Simulation summary

According to transition-state theory on rev-vdW-DF2//r2SCAN+rVV10, the reaction Ru(acac)2(CO)2 → Ru(acac)2(CO)* + CO (Ru(acac)2(CO)2 = bis(acetylacetonato)dicarbonylruthenium) at a full inhibitor layer of bis(dimethylamino)dimethylsilane (bound by SiMe2(NMe2)2 + H* → SiC4H12N* + C2H7N; 2.1 per nm²), less one molecule per cell, on amorphous SiO2 with 4.1 OH per nm² (1.45 nm² cell, gas at 10 Pa) (remark: not checked against measurements; an unconfirmed saddle; one patch of a glass that a learned potential made; the reference layer relaxed to a lower form; the slab has a lower form; with estimated vibrations) has a base-10 logarithm of the per-site net rate in s⁻¹ at 150 °C, assuming no competing reactions of -23.4, a base-10 logarithm of the per-site net rate in s⁻¹ at 250 °C, assuming no competing reactions of -19.6 and a base-10 logarithm of the per-site net rate in s⁻¹ at 350 °C, assuming no competing reactions of -17.1.